Simulation summary

Calculations on the Mössbauer hyperfine parameters of 193Ir in ThCr2Si2-type Ir2NdSi2 with r²SCAN yield an electric quadrupole splitting at the iridium nucleus of -0.69 mm/s, a zz component of the Ir electric-field-gradient tensor in its principal axis system of -4.50 ×10²¹ V/m² and a (Vxx − Vyy)/Vzz at the Ir site of 0.00. With r2SCAN+rVV10 with HSE06 band edges, we obtain for Bi2Se3 monolayer supported on Os(0001) (remark: the sheet didn't stay whole; this method failed a lab check: a barrier's change between two contacts, against spectra) a ΦBn of -0.421 eV. With r2SCAN + SOC, we obtain for Co2Ni4Zn in C2/m, No. 12 a magnetic anisotropy constant K of 0.76 MJ/m³, a magnetocrystalline anisotropy energy of 0.060 meV per magnetic atom, a μ₀H_K of 2.1 T, a magnetic hardness parameter κ of 1.09 and a BH_max limit of 160 kJ/m³. With r²SCAN, we obtain for Ni3PtZr4 in Pmm2, No. 25 a zz component of the Pt electric-field-gradient tensor in its principal axis system of 32.8 ×10²¹ V/m² and a (Vxx − Vyy)/Vzz at the Pt site of 0.42. With r²SCAN, we obtain for the Mössbauer hyperfine parameters of 197Au in Au2CaY2 in P4/mbm, No. 127 an electric quadrupole splitting at the gold nucleus of -1.85 mm/s, a zz component of the Au electric-field-gradient tensor in its principal axis system of -16.4 ×10²¹ V/m² and a (Vxx − Vyy)/Vzz at the Au site of 0.64. With r2SCAN+U+rVV10, we obtain for F2NiO6S2 in P-3, No. 147 (at T = 300 K) a lattice thermal conductivity along the a axis of 4.2 W/(m K), a κL along b of 4.2 W/(m K) and a c-axis lattice thermal conductivity of 1.1 W/(m K). Calculations on O_S in Dy2OS2 in P21/c, No. 14 (lattice site 4e (0.18, 0.63, 0.58), growth environment where the defect forms most readily) with r2SCAN with HSE06 band edges yield a defect formation enthalpy with the Fermi energy at midgap of 1.43 eV. Calculations on Sn(100) on Si3N4(10−10) (α-silicon nitride structure) with r2SCAN+rVV10 with HSE06 band edges yield a ΦBn of 3.95 eV.